Calculated properties

HSE06 hybrid DFT run on orthorhombic CaVO₃ finished: magnetization M = 0.00 μ_B/atom